First-principles data

formula & case & theory & remark & barrier of the easiest single hop [eV] \\
\hline
an extra Pt atom in amorphous Cu50Zr50 & relaxed from the largest voids, mean over sites & PBEsol on r²SCAN geometries & the same calculation in r2SCAN missed its lab check; a learned potential made the glass; other atoms move most in some hops; single hops understate the barrier to diffusion & 0.90 \\